Calculated properties

[GGA-PBEsol] tetragonal RbOs2O6 (space group No. 141), point defect Ru(Os), 1 in every 8 substituted (remark: doubtful: the average over energy may be far from the value at the Fermi level itself, and can even change the other way): density of states within about 0.4 eV of the Fermi level = 0.616 states/eV per atom
[GGA-PBEsol] rhombohedral AlBNSb (space group No. 160): density of states within about 0.4 eV of the Fermi level = 0.156 states/eV per atom
[r²SCAN] HfZr2N3 (space group P-3m1), Ti substituting for Hf, 1 in 4: density of states within about 0.4 eV of the Fermi level = 0.321 states/eV per atom
[PBE+D3(BJ)] orthorhombic NbMo3S8 (space group No. 44) (remark: doubtful): density of states within about 0.4 eV of the Fermi level = 0.241 states/eV per atom